First-principles data

1. BaPt3Ga4 (P4/mmm): WC computed band-gap energy 0.00 eV
2. cubic ScRuRhGa (F-43m): PET-OMat-S (machine-learned potential) isotropic shear modulus μ (Hill approximation) 68.55 GPa, VRH-averaged elastic modulus E 180.1 GPa, elastic stiffness coefficient c11 249.7 GPa, elastic stiffness coefficient c12 117.1 GPa, elastic stiffness coefficient c44 70.09 GPa, isotropic Poisson ratio (VRH) 0.314
3. trigonal Pb5HgS6 (P-3m1): PBEsol (remark: without LO-TO splitting) ω_max(Γ) 236 cm-1
4. KNaBa2Br6 (R3): G0W0+BSE 589 nm refractive index with excitonic contributions included 1.740
5. SrIn2O4 (Pnma), -3% biaxial strain in the (010) plane, other dimensions held: PBEsol computed minimum vertical band gap 2.255 eV; vs experimental value: unstrained SrIn2O4 (tunnel structure, Pnma): band gap = 3.6 eV
6. Mn2CoGa (F-43m), +1.6% biaxial strain in the (111) plane: MS-PBEl DOS within ~0.2 eV of E_F 0.266 states/eV per atom, mean carrier speed at the Fermi energy 6.321 10⁵ m/s, spin polarization P close to the Fermi level 83.76 %, highest spin moment of any atom 3.595 Bohr magnetons, E(ε) − E(0) 6.103 meV/atom, half-trace of the in-plane stress tensor (compression negative) 5.265 GPa
7. orthorhombic MgHgS2 (Pmc21): GLLB-SC electron band mass 0.23 m_e
8. Mg2ZnCdPt2O8 (Imm2), -0.5% uniaxial strain along [010]: PBEsol (remark: doubtful) static relative permittivity 10.3
9. NaAuF2 (P63/mmc): HSE06+BSE optical transition energy (median) 5.363 eV
10. rhombohedral ZnCrF6 (R-3), +2.4% [0001] uniaxial strain, lateral dimensions fixed: MACE-MPA-0 (machine-learned potential) (remark: without LO-TO splitting) ω_max(Γ) 559 cm-1
11. monoclinic Mg2CdZnSe3S (Cm): r2SCAN electron band mass 0.18 m_e
12. Zr2AuZn (Pmm2): PBEsol mean atomic volume 18.5 Å³/atom